First-principles data

Compound, Space group, System, Functional, Result
Cd2InKSe4, I-42m, -, MACE-MPA-0 (machine-learned potential), volume 32.7 Å³/atom
Ag2HgGeS4, I-42m, -3% biaxial strain in the (001) plane, HSE, lowest optical phonon at the zone centre (negative if imaginary) 28.96 cm⁻¹